Calculated properties

[HSE06 on r²SCAN geometries] melt-quenched amorphous InGaZnO4 (quench rate 270 K/ps), O atom (bonded to 2 Ga and 1 Zn; 3.45 Å from the defect) at an O vacancy holding one H (charge +1; as H on metal; the missing O was bonded to 2 In and 1 Zn; nearest metals Zn at 1.9 Å, In at 2.1 Å, In at 2.3 Å, Ga at 3.2 Å and Ga at 3.3 Å) (remark: such values missed their lab check; a learned potential made the glass): ¹⁷O quadrupolar coupling constant C_Q = 5.78 MHz